crystal; symmetry; method; remark; excess enthalpy over a mechanical mixture of R3m CdGaAsS and R3m CdAlAsS [meV/atom]
Cd4Al3GaAs4S4; R3m; B1WC; doubtful: it includes the strain energy of another functional's geometry; 0.659